Within DFT (r2SCAN), GeP2O6F2 in P-3 is found to have a directional harmonic mean hole mass ⟨1/m_h*⟩⁻¹ of 3.016 m₀.